Sc₂MnRh₅B₂ in P4/mbm, No. 127 / GGA-PBE / formation energy per atom: -0.75 eV/atom
In7P5As2 in R3m / MACE-MPA-0 (machine-learned potential) / Voigt–Reuss–Hill shear modulus: 25.94 GPa / modulus of elasticity (Hill average): 68.57 GPa / stiffness matrix element C11: 105.3 GPa / stiffness matrix element C12: 46.80 GPa / stiffness matrix element C13: 39.79 GPa / stiffness matrix element C33: 112.9 GPa
VMoGeSi₃ in Amm2, No. 38 / PET-OMat-S (machine-learned potential) / min. optical phonon freq. at Γ (imag. as negative): 171.8 cm^-1
Hf₂ZrTiSe₈ in P4̄2m, No. 111 / LDA (remark: without LO-TO splitting) / highest optical phonon frequency at Γ: 262 cm^-1
Ba₂ZrPbO₆ in P4/mmm, No. 123 / vdW-DF-C09 / average volume per atom: 15.4 A^3/atom
In₂GaAs₂Sb in P3m1, No. 156, +1.8% [11̄00]/[0001] shear strain / GGA-PBEsol / theoretical electronic band gap: 0.00 eV
zincblende gallium arsenide / GGA-PBEsol / theoretical minimum vertical band gap: 0.425 eV [measured: band gap = 1.42 eV (cubic, direct)]
AlCu in P4/mmm, No. 123, uniaxial [110] strain of -2.25%, laterally clamped / PET-OMat-S (machine-learned potential) (remark: without LO-TO splitting) / highest optical phonon frequency at Γ: 274 cm^-1
MgVPCl in P4/mmm, No. 123 / GGA-PBE / average volume per atom: 17.7 A^3/atom
hcp iron / GGA-PBE (remark: doubtful) / min. optical phonon freq. at Γ (imag. as negative): 234.6 cm^-1
Na2LiSbO4 in P-6m2, -1% biaxial strain in the (0001) plane / GGA-PBEsol / lattice strain Δd/d0 of the (0001) planes: 0.855 %
O1-nickel dioxide in P3̄m1, No. 164, biaxially strained by -0.75% in the (0001) plane / LDA (VWN) / theoretical electronic band gap: 0.71 eV